Calculated properties

Within PBEsol, MgZn$_2$Se$_3$ [P3m1] is found to have a bulk modulus K of 58 GPa.
ordered In$_{0.5}$Ga$_{0.5}$Te [P4/mmm] was studied in PET-OMAD-S (machine-learned potential), where its bulk modulus K equals 50 GPa.
Within PBE, ordered PdSe$_{0.5}$Te$_{0.5}$ [P$\bar{6}$m2] is found to have a bulk modulus K of 104 GPa.
Within SevenNet-0+D3(BJ) (machine-learned potential), GaScO$_3$ [C2/m] is found to have a bulk modulus K of 142 GPa.
Within MEAM (force field), nickel (Ni) is found to have a bulk modulus K of 188 GPa. Experimentally, Ni (Fm-3m) has a bulk modulus of 186 GPa (fcc).
beryllium (Be) [Im$\bar{3}$m] was studied in PET-OMAD-S (machine-learned potential), where its bulk modulus K equals 116 GPa. Experimentally, Be (hcp, P63/mmc) has a bulk modulus of 115 GPa.
Within PBEsol, ordered Cd$_{0.75}$Hg$_{0.25}$S$_{0.25}$Te$_{0.75}$ [Pmm2] is found to have a bulk modulus K of 44 GPa.
Within PBEsol, ordered CdSn$_{0.5}$Ge$_{0.5}$O$_3$ [R3] (fixed Zn$_2$SnGeO$_6$ cell) is found to have a bulk modulus K of 264 GPa.
La$_2$ScAlO$_6$ [P4/mmm] was studied in PBEsol, where its bulk modulus K equals 186 GPa.
NaCuLu$_2$O$_4$ [I$\bar{4}$m2] was studied in PBEsol, where its bulk modulus K equals 132 GPa.
Within PET-OMat-S+D3(BJ) (machine-learned potential), ZnSnS$_3$ [R$\bar{3}$] is found to have a bulk modulus K of 44 GPa.
Within PET-OMAD-S (machine-learned potential), TaCu [P4/mmm] is found to have a bulk modulus K of 176 GPa.
Within PET-OMat-S (machine-learned potential), Co$_9$Ag$_2$Cu [Pm] is found to have a bulk modulus K of 159 GPa.
Mo$_2$F$_5$ [C2/c] was studied in PET-OMat-S (machine-learned potential) (remark: not the ground state; doubtful: it relaxed to a cell whose proportions differ from the given one's by over 8%), where its bulk modulus K equals 25 GPa.
sodium iodide (NaI) [Fm$\bar{3}$m] was studied in PET-OMAD-S+D3(BJ) (machine-learned potential), where its bulk modulus K equals 20 GPa. As measured, NaI (Fm-3m) has a bulk modulus of 14.5 GPa.
Within SevenNet-0 (machine-learned potential), Hf$_2$Ta$_5$C$_7$ [I4/mmm] is found to have a bulk modulus K of 308 GPa.